First-principles data

With r2SCAN+U, we obtain for Na3NpCl6 (R-3, No. 148) a nearest-neighbour Na–Cl distance of 2.74 angstrom and a nearest-neighbour Np–Cl distance of 2.76 angstrom. With DFT (r2SCAN), we obtain for Hf6AgAs2 (P-62m) a nearest-neighbour Hf–Ag distance of 2.69 angstrom and a nearest-neighbour Hf–As distance of 2.79 angstrom. With DFT (r2SCAN), we obtain for AgIn5O8 (F-43m) a nearest-neighbour In–O distance of 2.14 angstrom and a nearest-neighbour Ag–O distance of 2.24 angstrom. With DFT (r2SCAN), we obtain for MgAg12Al6 (R-3, No. 148) a nearest-neighbour Ag–Al distance of 2.76 angstrom and a nearest-neighbour Mg–Ag distance of 2.90 angstrom. Calculations on RbMnP3O9 (R3, No. 146) with r2SCAN+U yield a nearest-neighbour P–O distance of 1.49 angstrom, a nearest-neighbour Mn–O distance of 2.16 angstrom and a nearest-neighbour Rb–O distance of 2.90 angstrom. Calculations on Au3InGa7 (R-3c) with DFT (r2SCAN) yield a nearest-neighbour Au–Ga distance of 2.60 angstrom and a nearest-neighbour In–Ga distance of 3.25 angstrom. With r2SCAN+U, we obtain for Sr2InUO6 (P2_1/c, No. 14) a nearest-neighbour U–O distance of 2.15 angstrom, a nearest-neighbour In–O distance of 2.18 angstrom and a nearest-neighbour Sr–O distance of 2.51 angstrom. Calculations on Y6GaP2S3 (C2/m, No. 12) with DFT (r2SCAN) yield a nearest-neighbour Y–P distance of 2.77 angstrom, a nearest-neighbour Y–S distance of 2.80 angstrom and a nearest-neighbour Y–Ga distance of 2.82 angstrom. With DFT (r2SCAN), we obtain for ZrNi6Al (P4/mmm, No. 123) a nearest-neighbour Ni–Al distance of 2.47 angstrom, a shortest Ni–Ni bond length of 2.47 angstrom and a nearest-neighbour Zr–Ni distance of 2.59 angstrom. Calculations on Nb5Ge2As (I4/mcm) with DFT (r2SCAN) yield a shortest Ge–Ge bond length of 2.55 angstrom, a nearest-neighbour Nb–Ge distance of 2.60 angstrom and a nearest-neighbour Nb–As distance of 2.76 angstrom. With r2SCAN+rVV10, we obtain for NdSI (R-3m) a nearest-neighbour Nd–S distance of 2.78 angstrom and a nearest-neighbour Nd–I distance of 3.34 angstrom. Calculations on Ti2CrAu (P4/mmm, No. 123) with DFT (r2SCAN) yield a nearest-neighbour Ti–Cr distance of 2.62 angstrom and a nearest-neighbour Ti–Au distance of 2.81 angstrom. Calculations on Mn5Rh6As (Immm, No. 71) with DFT (r2SCAN) yield a nearest-neighbour Rh–As distance of 2.57 angstrom and a nearest-neighbour Mn–Rh distance of 2.61 angstrom. Calculations on Cs3FeCl5 (I4/mcm, No. 140) with r2SCAN+U+rVV10 yield a nearest-neighbour Fe–Cl distance of 2.31 angstrom and a nearest-neighbour Cs–Cl distance of 3.39 angstrom. Calculations on EuB12H12 (P31c, No. 159) with DFT (r2SCAN) yield a nearest-neighbour B–H distance of 1.19 angstrom and a nearest-neighbour Eu–H distance of 2.55 angstrom. Calculations on Rb3Y3TiS8 (R-3m, No. 166) with r2SCAN+rVV10 yield a nearest-neighbour Ti–S distance of 2.50 angstrom, a nearest-neighbour Y–S distance of 2.71 angstrom and a nearest-neighbour Rb–S distance of 3.27 angstrom. With DFT (r2SCAN), we obtain for TaPd7 (I4/mmm, No. 139) a shortest Pd–Pd bond length of 2.72 angstrom and a nearest-neighbour Ta–Pd distance of 2.72 angstrom. Calculations on BaMg8Al4 (I4/mmm, No. 139) with DFT (r2SCAN) yield a shortest Al–Al bond length of 2.87 angstrom, a nearest-neighbour Mg–Al distance of 2.91 angstrom, a shortest Mg–Mg bond length of 2.96 angstrom and a nearest-neighbour Ba–Mg distance of 3.56 angstrom. Calculations on Ca2Ga3Ge (Pmm2, No. 25) with DFT (r2SCAN) yield a shortest Ga–Ga bond length of 2.40 angstrom, a nearest-neighbour Ga–Ge distance of 2.43 angstrom, a nearest-neighbour Ca–Ga distance of 3.27 angstrom and a nearest-neighbour Ca–Ge distance of 3.27 angstrom. With DFT (r2SCAN), we obtain for Na3AmTa4O12 (Amm2) a nearest-neighbour Ta–O distance of 1.97 angstrom, a nearest-neighbour Na–O distance of 2.44 angstrom and a nearest-neighbour Am–O distance of 2.60 angstrom. Calculations on Ca2MgCu3 (R-3m) with DFT (r2SCAN) yield a nearest-neighbour Mg–Cu distance of 2.71 angstrom and a nearest-neighbour Ca–Cu distance of 3.19 angstrom. With DFT (r2SCAN), we obtain for SrSn(AsO4)2 (P-3, No. 147) a nearest-neighbour As–O distance of 1.65 angstrom, a nearest-neighbour Sn–O distance of 2.04 angstrom and a nearest-neighbour Sr–O distance of 2.91 angstrom. Calculations on CsPrTiSe4 (P2_1/m, No. 11) with r2SCAN+rVV10 yield a nearest-neighbour Ti–Se distance of 2.35 angstrom, a nearest-neighbour Pr–Se distance of 3.03 angstrom and a nearest-neighbour Cs–Se distance of 3.53 angstrom. Calculations on Tb2InGe2 (P4/mbm) with DFT (r2SCAN) yield a shortest Ge–Ge bond length of 2.51 angstrom, a nearest-neighbour In–Ge distance of 2.93 angstrom and a nearest-neighbour Tb–Ge distance of 2.96 angstrom. Calculations on nickelpicromerite (K2Ni(SO4)2·6H2O) with r2SCAN+U yield a nearest-neighbour H–O distance of 0.98 angstrom, a nearest-neighbour S–O distance of 1.48 angstrom, a nearest-neighbour Ni–O distance of 2.02 angstrom and a nearest-neighbour K–O distance of 2.71 angstrom. With r2SCAN+rVV10, we obtain for Cs2HgIn2Cl6 (P-1, No. 2) a nearest-neighbour In–Cl distance of 2.42 angstrom, a nearest-neighbour Cs–Cl distance of 3.46 angstrom and a nearest-neighbour Hg–Cl distance of 3.48 angstrom. Calculations on C13H10O4 (P-1, No. 2) with r2SCAN+rVV10 yield a nearest-neighbour H–O distance of 1.04 angstrom, a nearest-neighbour C–H distance of 1.08 angstrom, a nearest-neighbour C–O distance of 1.21 angstrom and a shortest C–C bond length of 1.37 angstrom. With r2SCAN+U, we obtain for Cs2Cu3HfF12 (R-3m) a nearest-neighbour Cu–F distance of 1.90 angstrom, a nearest-neighbour Hf–F distance of 2.00 angstrom and a nearest-neighbour Cs–F distance of 3.11 angstrom. With DFT (r2SCAN), we obtain for Ni2Pt6Ga (P4_2/mnm, No. 136) a nearest-neighbour Pt–Ga distance of 2.58 angstrom and a nearest-neighbour Ni–Pt distance of 2.65 angstrom. With DFT (r2SCAN), we obtain for Pt6B (C2/c, No. 15) a nearest-neighbour Pt–B distance of 2.09 angstrom. With r2SCAN+rVV10, we obtain for Rb2Er2TeS6 (C2/m) a nearest-neighbour Te–S distance of 2.67 angstrom, a nearest-neighbour Er–S distance of 2.71 angstrom and a nearest-neighbour Rb–S distance of 3.31 angstrom. Calculations on ordered VW0.5Mo0.5 (Fm-3m, No. 225) with DFT (r2SCAN) yield a nearest-neighbour V–Mo distance of 2.65 angstrom and a nearest-neighbour V–W distance of 2.65 angstrom.